crystal; symmetry; case; functional; remark; E_surf [J/m²]
tetragonal AgCu2PSe4 (100); I-42m, #121; 11.4 Å slab; SevenNet-l3i5 (machine-learned potential); -; 0.29
monoclinic Zr2IrP (010); P21/m, #11; 7.6 Å slab; r²SCAN; -; 1.92
orthorhombic PtGeTe (010); Pca21, #29; 18.9 Å slab; PET-MAD-S 1.6 (machine-learned potential); -; 0.59
monoclinic YAu4 (001); C2/m, #12; 9.4 Å slab; r²SCAN+SOC; doubtful: it includes the strain energy of another functional's geometry; 1.18
cubic Pd2AuBi (110); Fm-3m, #225; 9.3 Å slab; SCAN+rVV10; doubtful: it includes the strain energy of another functional's geometry; 1.00
Y2ZnIn; Fm-3m; (110) surface, 7.7 Å film; r²SCAN+SOC; -; 1.06
rhombohedral Ag4In (10-11); R-3m, #166; 10.3 Å slab; PET-OMat-S (machine-learned potential); -; 0.54
orthorhombic Co3PdNi (010); Cmcm, #63; 11.2 Å slab; MACE-MPA-0 (machine-learned potential); -; 1.69
AlB2-type scandium diboride (10-11); -; 17.1 Å slab; HSE; doubtful: it includes the strain energy of another functional's geometry; 2.54
tetragonal SrPt2CuGa (100); I-4m2, #119; 6.3 Å slab; r²SCAN; -; 1.09
trigonal LuAgTe2 (11-20); P-3m1, #164; 10.6 Å slab; r²SCAN+SOC; -; 0.56
cubic Fe2Rh6B (111); Fm-3m, #225; 4.5 Å slab; HSE; doubtful: it includes the strain energy of another functional's geometry; 2.10